Computed values

Crystal  Space group  Functional  Calculated band gap Eg [eV]
Ta₂Ni₄O₉  P3̄c1, trigonal  r²SCAN  2.53
SrO₂  Immm, orthorhombic  HSE06  4.29